DFT results

1. BiIn2SbTe6 [Pm, #6], +3% biaxial (001) strain at constant perpendicular cell length: PBEsol+D3(BJ) calculated band gap 0.2 eV